First-principles data

crystal  symmetry  system  functional  result
WSeS  P-3m1  neutral W vacancy (next to 6 S), 36-atom cell  PBE+D3(BJ)  calculated E_LUMO − E_HOMO 0.000 eV
β-mercury(II) sulfide  F-43m  substitutional Se impurity at the S site (Se_S), site fraction 1/16  AM05  calculated E_LUMO − E_HOMO 0.000 eV
Mo3CrS4Se4  P3m1  substitutional Sb impurity at the Mo site (Sb_Mo) (next to 6 S), site fraction 1/9  DFT (PBE)  calculated E_LUMO − E_HOMO 0.000 eV
MoSTe  P-3m1  Bi substituting for Te, 1 in 8  r2SCAN meta-GGA  calculated E_LUMO − E_HOMO 0.000 eV
Na2PdC2  P-3m1  neutral Pd antisite on the Na site (Pd_Na), -2% biaxial strain in the (0001) plane of the ordered structure, 30-atom supercell  PBE0  calculated E_LUMO − E_HOMO 1.151 eV; largest atomic spin magnetic moment 0.489 μ_B
Mo3TlTe3  P63/m  substitutional Se impurity at the Te site (Se_Te), 8.33% Se substitution  SCAN  calculated E_LUMO − E_HOMO 0.000 eV
InBNP  R3m  -  PBE+D3(BJ)  calculated E_LUMO − E_HOMO 0.082 eV
Mo2S3Se  Pmn21  neutral Mo vacancy (next to 3 S and 3 Se), 24-atom cell  DFT-LDA  calculated E_LUMO − E_HOMO 0.000 eV
chalcopyrite CdSnSb2  -  at a (001) biaxial strain of +0.75%  r2SCAN+D3(BJ)  calculated E_LUMO − E_HOMO 0.000 eV
GaAl7N8  Cm  substitutional Si impurity at the N site (Si_N) (site 4 of 8), 12.5% Si substitution  r2SCAN meta-GGA  calculated E_LUMO − E_HOMO 0.000 eV
Au2P3  C2/m  substitutional Te impurity at the P site (Te_P) (4-fold site), 8.33% Te substitution  rev-vdW-DF2  calculated E_LUMO − E_HOMO 0.000 eV
Sn2S3Se  Ima2  As substituting for Se, 1 in 4  PBE+D3  calculated E_LUMO − E_HOMO 0.000 eV
Na2Cu2TeO6  C2/m  neutral interstitial H (H_i), supercell of 33 atoms  PBEsol0  calculated E_LUMO − E_HOMO 2.034 eV; total magnetization of the cell 1 μ_B; largest atomic spin magnetic moment 0.727 μ_B
GeSi2N4  I-42d  substitutional vanadium impurity at the Ge site, site fraction 1/4  HSE06 hybrid DFT  calculated E_LUMO − E_HOMO 2.291 eV; total magnetization of the cell 1 μ_B; largest atomic spin magnetic moment 0.986 μ_B
Al4AsSb3  I-42m  substitutional Pb impurity at the Al site (Pb_Al), 25% Pb substitution  DFT (PBEsol)  calculated E_LUMO − E_HOMO 0.000 eV
ditantalum pentoxide (Ta2O5)  Pmmn  substitutional N impurity at the O site (N_O) (site 3 of 3), 5% N substitution  HSE06@PBE  calculated E_LUMO − E_HOMO 2.439 eV